Calculated properties

CsBa$_2$Al$_2$F$_{11}$ (cesium barium aluminum fluoride) (No. 139) was studied in r²SCAN, where its density equals 4.28 g/cm³, its energy above competing phases equals -4 meV/atom and its cohesive energy equals 5.30 eV/atom.
The (101) surface of CrMnSi2 (P21) was studied in r²SCAN, where its work function equals 5.08 eV.
Within r²SCAN, LaAu intermetallic (No. 62) is found to have a density of 10.10 g/cm³, an energy above competing phases of -73 meV/atom, a cohesive energy of 4.57 eV/atom and a states at Fermi level of 0.71 per eV per atom.
Sb$_3$AsTe$_3$ (No. 166) was studied in r²SCAN, where its volume equals 31.7 Å³ per atom.
Al2GeTe (I-42d) was studied in r²SCAN+rVV10, where its shear modulus equals 33 GPa and its Young's modulus equals 82 GPa.
Within HSE06, Ba2CuTeO6 (I4/mmm, no. 139) is found to have a calculated least direct gap of 3.21 eV, a density of 6.87 g/cm³ and an energy above competing phases of 9 meV/atom.
MgNi4O5(O2)2 (P2/c) was studied in r²SCAN+U, where its volume equals 12.7 Å³ per atom.
Within r²SCAN, ThNi2In2 (C2/m) is found to have a volume of 19.8 Å³ per atom.